Simulation summary

CdCl₂(0001) [R3̄m]/GaN(110) [F4̄3m], lattice match 4 by r2SCAN+rVV10 with HSE06 band edges -> valence offset (film less substrate) -2.61 eV, conduction offset (film less substrate) -0.755 eV
BN(0001) [P6₃/mmc]/WSe₂(0001) [P6₃/mmc] by r2SCAN+rVV10 with HSE06 band edges -> valence offset (film less substrate) -1.66 eV, conduction offset (film less substrate) 2.44 eV
Fm-3m CsF(100) on Fm-3m PbS(100) by r2SCAN+rVV10 with HSE06 band edges -> valence offset (film less substrate) -3.99 eV, conduction offset (film less substrate) 2.91 eV
NaI(110) [Fm3̄m]/IrP₃(110) [Im3̄] by r2SCAN+rVV10 with HSE06 band edges -> valence offset (film less substrate) -2.86 eV, conduction offset (film less substrate) 0.911 eV
CaF₂(111) [Fm3̄m]/TeO₂(110) [P4₁2₁2] by r2SCAN+rVV10 with HSE06 band edges -> valence offset (film less substrate) -3.04 eV, conduction offset (film less substrate) 2.32 eV
ZrGeO₄(001) [I4₁/a]/Zr₃GeO₈(001) [I4̄2m] by r2SCAN+rVV10 with HSE06 band edges -> valence offset (film less substrate) -0.0953 eV, conduction offset (film less substrate) 0.0116 eV
CaS(100) [Fm3̄m]/CsS(101) [Immm] by r2SCAN+rVV10 with HSE06 band edges -> valence offset (film less substrate) -0.291 eV, conduction offset (film less substrate) 0.401 eV
BaZnF₄(010) [Cmc2₁]/SrBiO₃(010) [P2₁/c] by r2SCAN+rVV10 with HSE06 band edges -> valence offset (film less substrate) -3.82 eV, conduction offset (film less substrate) 2.26 eV